First-principles data

Task: estimate the HSE06 ΔSCF result for a Si atom (bonded to 1 H at 1.59 Å and 3 Si at 2.33 to 2.34 Å; bonded to the added H; 8.6 Å into the Si from the other interface) at interstitial H (charge +1; 8.3 Å into the Si from the interface) in a stack of SiO$_{2}$/Si(001) (model 3) (remark: atoms' shifts narrowly missed their lab check; one small model of the interface; the frozen core made Si's shifts 12% too large in test molecules).
Answer: ΔBE(Si 2p) vs. the interior mean of defect-free Si 1.14 eV